Pd2AgSn2 (P3m1) by BLYP => mean atomic volume 21.7 Å³/atom